Computed values

According to rev-vdW-DF2, the reaction CH3N(CH)CH3* + O* → CH3N(C)CH3* + OH* on Ru(0001) (remark: this method missed its lab check) has an E_act vs. separately adsorbed reactants of 1.25 eV.